Calculated properties

1. m-zirconium dioxide, Rh_Zr: DFT-HSE06 (remark: less sure for a partly filled d or f shell; a charge may not be stable; an unsure finite-size correction; the host's gap may be too narrow) charge-state transition level (−3/−5) referenced to the VBM 5.21 eV, charge-state transition level (−3/−5) under the CBM 0.08 eV
2. α-Al2O3 (R-3c), Si on Al's site next to interstitial H, net spin 1 μB at charge -1 and 0 μB at charge -2, in a metastable form at charge -2: DD-r2SCAN charge-state transition level (−1/−2) referenced to the VBM 8.47 eV, charge-state transition level (−1/−2) under the CBM 1.68 eV
3. zinc telluride, Er_Zn: DD-RSH-CAM (remark: the carriers may be the host's own; spin-orbit coupling matters here, and is left out; this method missed its lab check; 4f levels left out) charge-state transition level (+1/−1) referenced to the VBM 2.34 eV, charge-state transition level (+1/−1) under the CBM 0.47 eV
4. germanium, Tc_Ge, total magnetic moment 1 μB for q = 0 and 0 μB for q = -1: DFT-r2SCAN (remark: one charge would lose its carrier to a band; this method missed its lab check) charge-state transition level (0/−1) referenced to the VBM -0.07 eV, charge-state transition level (0/−1) under the CBM 0.52 eV
5. rhombohedral LaAlO3 (R-3c), Rh on Al's site: G₀W₀@r2SCAN + r2SCAN relaxation energies (remark: less sure for a partly filled d or f shell; r2SCAN misplaces the host's 4f levels; the host's gap may be too narrow; not converged with the cell's size; not checked against measurements) charge-state transition level (+1/0) referenced to the VBM 1.82 eV, charge-state transition level (0/−1) referenced to the VBM 4.80 eV
6. ordered In0.25Al0.75As (P-43m), Ir_In, ordered alloy: DFT-HSE06 (remark: spin-orbit coupling matters here, and is left out; less sure for a partly filled d or f shell; a charge may not be stable) charge-state transition level (+2/+1) referenced to the VBM 0.19 eV, charge-state transition level (+2/+1) under the CBM 1.96 eV, charge-state transition level (−1/−3) referenced to the VBM 2.12 eV, charge-state transition level (−1/−3) under the CBM 0.03 eV
7. aluminum nitride, nearest-neighbor Zr_Al–Ti_Al pair, most stable configuration of each charge state: DD-r2SCAN (remark: the spin is unsure; not checked against measurements) charge-state transition level (0/−1) referenced to the VBM 5.29 eV, linear pressure coefficient of ε(0/-1) − E_VBM 6 meV/GPa, pressure derivative of the (0/-1) level depth below the conduction-band minimum 37 meV/GPa
8. hexagonal lanthana, Pd_i: r2SCAN with HSE06 band edges (remark: a lower state may be missing; less sure for a partly filled d or f shell; r2SCAN misplaces the host's 4f levels; the host's gap may be too narrow) charge-state transition level (0/−2) referenced to the VBM 4.10 eV, charge-state transition level (0/−2) under the CBM 1.18 eV
9. orthorhombic germanium selenide, Pd_i: DD-RSH-CAM (remark: a lower state may be missing; less sure for a partly filled d or f shell; a charge may not be stable; this method missed its lab check) charge-state transition level (+2/+1) referenced to the VBM 0.25 eV, charge-state transition level (+2/+1) under the CBM 1.05 eV, charge-state transition level (+1/0) referenced to the VBM 0.40 eV, charge-state transition level (+1/0) under the CBM 0.91 eV
10. HfSiO4 (I41/amd), Zn on Hf's site, net spin 1 μB at charge +1 and 0 μB at charge 0: HISS (remark: the same atoms are lower as another defect; this method missed its lab check) charge-state transition level (+1/0) referenced to the VBM 1.07 eV, charge-state transition level (+1/0) under the CBM 7.14 eV
11. ordered Hf0.5Zr0.5O2 (Pc), Y_Zr, total magnetic moment 1 μB for q = 0 and 0 μB for q = -1: DFT-HSE06 (remark: the same atoms are lower as another defect; the host itself traps this carrier about as well) charge-state transition level (0/−1) referenced to the VBM 0.60 eV, charge-state transition level (0/−1) under the CBM 5.02 eV
12. 3C-SiC (F-43m), Sc on Si's site, in its lowest form at each charge: DFT-HSE06 (remark: not checked against measurements) charge-state transition level (0/−1) referenced to the VBM 0.57 eV, linear pressure coefficient of ε(0/-1) − E_VBM 4 meV/GPa, pressure derivative of the (0/-1) level depth below the conduction-band minimum -7 meV/GPa [measured: SiC (6H, P63mc): defect level above the valence band 0.24 eV (for Sc, acceptor, first of two levels, thermal ionisation energy)]
13. ordered Ga0.75Al0.25P (P-43m), Ar_i, ordered alloy: DFT-HSE06 (remark: the carriers may be the host's own; a lower state may be missing; this method missed its lab check) charge-state transition level (+2/0) referenced to the VBM 0.63 eV, charge-state transition level (+2/0) under the CBM 1.65 eV
14. dysprosia (Ia-3), Cr_Dy, Wyckoff 8a site, 6-fold coordinated by O, mean neighbour distance 2.28 Å: r2SCAN with HSE06 band edges (remark: less sure for a partly filled d or f shell; the host's gap may be too narrow; this method missed its lab check) charge-state transition level (+2/+1) referenced to the VBM 1.06 eV, charge-state transition level (+2/+1) under the CBM 4.39 eV, charge-state transition level (+1/0) referenced to the VBM 1.80 eV, charge-state transition level (+1/0) under the CBM 3.65 eV, charge-state transition level (0/−1) referenced to the VBM 4.61 eV, charge-state transition level (0/−1) under the CBM 0.85 eV
15. C-type scandia, nearest-neighbor Zr_Sc–F_O pair, most stable configuration of each charge state: DD-r2SCAN (remark: not checked against measurements) charge-state transition level (0/−1) referenced to the VBM 6.12 eV, linear pressure coefficient of ε(0/-1) − E_VBM 16 meV/GPa, pressure derivative of the (0/-1) level depth below the conduction-band minimum -8 meV/GPa
16. silicon, nearest-neighbor Bi_Si–Bi_Si pair, total magnetic moment 0 μB for q = +2 and 1 μB for q = +1: DD-r2SCAN (remark: one charge is never the lowest (negative U); the pair isn't bound at some charges) charge-state transition level (+2/+1) referenced to the VBM 0.76 eV, charge-state transition level (+2/+1) under the CBM 0.39 eV
17. 2H-tungsten disulfide, C_S, total magnetic moment 0 μB for q = 0 and 1 μB for q = -1: DFT-HSE06 charge-state transition level (0/−1) referenced to the VBM 0.51 eV, charge-state transition level (0/−1) under the CBM 1.01 eV
18. β-gallium(III) oxide (C2/m), Se_O, O site type: 3 × Ga at mean 1.91 Å, spin polarization 1 μB at q = +1 and 0 μB at q = 0: DFT-HSE06 (remark: one charge is never the lowest (negative U)) charge-state transition level (+1/0) referenced to the VBM 1.44 eV, charge-state transition level (+1/0) under the CBM 2.77 eV
19. zinc-blende CdTe (F-43m), Ir on Cd's site: DD-RSH-CAM (remark: spin-orbit coupling matters here, and is left out; less sure for a partly filled d or f shell; a charge may not be stable) charge-state transition level (+2/0) referenced to the VBM 0.19 eV, charge-state transition level (+2/0) under the CBM 1.78 eV
20. monoclinic hafnia (P21/c), nearest-neighbor Si_Hf–Nb_Hf pair, net magnetization 1 μB (q = 0), 2 μB (q = -1), metastable geometry for q = 0: DD-r2SCAN charge-state transition level (0/−1) referenced to the VBM 4.69 eV, charge-state transition level (0/−1) under the CBM 1.89 eV
21. ordered GeSe0.25S0.75 (P-1), Si_Ge, ordered-alloy cell, site 2i, S coordination number 3, mean interatomic distance to these S atoms 2.44 Å: r2SCAN+rVV10 with HSE06 band edges (remark: a charge may not be stable) charge-state transition level (+2/0) referenced to the VBM 0.01 eV, charge-state transition level (+2/0) under the CBM 1.61 eV
22. (CH)_S defect in isolated 1L 1T-PtS2: rev-vdW-DF2 (remark: such values missed their lab check) charge-state transition level (+1/0) referenced to the VBM -0.10 eV, charge-state transition level (+1/0) under the CBM 1.86 eV, CTL (+1/0) w.r.t. vacuum -6.66 eV, charge-state transition level (0/−1) referenced to the VBM 0.81 eV, charge-state transition level (0/−1) under the CBM 0.95 eV, CTL (0/-1) w.r.t. vacuum -5.75 eV
23. YAG (YAG) (Ia-3d), Fe_i: DD-RSH-CAM (remark: a lower state may be missing; less sure for a partly filled d or f shell; the host's gap may be too wide; this method missed its lab check) charge-state transition level (0/−1) referenced to the VBM 7.73 eV, charge-state transition level (0/−1) under the CBM 0.35 eV
24. Cl on S's site beside Cl on S's site in the same plane in free-standing monolayer 2H-MoS2: r2SCAN+rVV10+SOC (remark: such values missed their lab check) charge-state transition level (+2/+1) referenced to the VBM 0.04 eV, charge-state transition level (+2/+1) under the CBM 1.69 eV, CTL (+2/+1) w.r.t. vacuum -6.08 eV, charge-state transition level (+1/0) referenced to the VBM 0.97 eV, charge-state transition level (+1/0) under the CBM 0.76 eV, CTL (+1/0) w.r.t. vacuum -5.16 eV
25. gallium phosphide, Ti_Ga, total magnetic moment 0 μB for q = +1 and 1 μB for q = 0: HISS (remark: this method missed its lab check) charge-state transition level (+1/0) referenced to the VBM 0.41 eV, charge-state transition level (+1/0) under the CBM 2.14 eV [measured: GaP (F-43m): defect level above the valence band 1 eV (for Ti, donor, substitutional, DLTS and DLOS), defect level above the valence band 1 eV (for Ti, donor, Ti3+/Ti4+, Ga site, capacitance spectroscopy)]
26. ferroelectric lithium niobate, Er_Li: DD-RSH-CAM (remark: 4f levels left out) charge-state transition level (+2/+1) referenced to the VBM 5.12 eV, charge-state transition level (+2/+1) under the CBM 1.07 eV
27. bixbyite indium(III) oxide, F_i, total magnetic moment 2 μB for q = +1 and 1 μB for q = 0: DFT-HSE06 (remark: the same atoms are lower as another defect; the host itself traps this carrier about as well) charge-state transition level (+1/0) referenced to the VBM 0.25 eV, charge-state transition level (+1/0) under the CBM 2.36 eV
28. α-quartz germania (P3121), Pt_i: G₀W₀@r2SCAN + r2SCAN relaxation energies (remark: a lower state may be missing; spin-orbit coupling matters here, and is left out; less sure for a partly filled d or f shell; an unsure finite-size correction; the host's gap may be too narrow; not converged with the cell's size; not checked against measurements) charge-state transition level (+3/+2) referenced to the VBM 1.27 eV
29. substitutional W on the Te site in freestanding 2H-MoTe2 monolayer: r2SCAN+rVV10 (remark: such values missed their lab check) charge-state transition level (+2/+1) referenced to the VBM -0.44 eV, charge-state transition level (+2/+1) under the CBM 1.61 eV, CTL (+2/+1) w.r.t. vacuum -5.51 eV, charge-state transition level (+1/0) referenced to the VBM 0.23 eV, charge-state transition level (+1/0) under the CBM 0.94 eV, CTL (+1/0) w.r.t. vacuum -4.85 eV
30. IGZO (P2/m), nearest-neighbor O_i–O_i pair, ordered-cation model, N↑ − N↓ equivalent to 0 μB at q = 0 and 1 μB at q = -1, q = 0 not in its lowest-energy configuration but a metastable one: DFT-r2SCAN (remark: it has rearranged away from the named sites; one charge is never the lowest (negative U); the pair isn't bound at some charges; this method missed its lab check) charge-state transition level (0/−1) referenced to the VBM 0.95 eV, charge-state transition level (0/−1) under the CBM 0.84 eV
31. α-As2Te3 (C2/m), interstitial Pd: r2SCAN+rVV10 with HSE06 band edges (remark: a lower state may be missing; spin-orbit coupling matters here, and is left out; less sure for a partly filled d or f shell; a charge may not be stable; this method missed its lab check) charge-state transition level (+2/0) referenced to the VBM 0.04 eV, charge-state transition level (+2/0) under the CBM 0.72 eV
32. ZrSiO4 (I41/amd), P on Si's site next to a vacancy of O, in its lowest form at each charge: DD-r2SCAN (remark: not checked against measurements) charge-state transition level (+1/0) referenced to the VBM 6.20 eV, linear pressure coefficient of ε(+1/0) − E_VBM 19 meV/GPa, pressure derivative of the (+1/0) level depth below the conduction-band minimum 8 meV/GPa